## thermal ALD of Mo on Mo(110) using Mo(C6H6)2 and H2, doses: 10 Pa for 2 s then 100 Pa for 10 s, with 5 s purges
a mean-field microkinetic model on rev-vdW-DF2 (worse than guessing on published processes) results
remark: this model missed its lab check; the model has no sink for the precursor's carbon, so any that stays limits growth; by-products leave only because the model's crowding weakens their binding; self-limited growth, with solid Mo2C favoured; may be a numerical spike
net Mo growth per cycle (100 °C): 4.1 atoms/nm²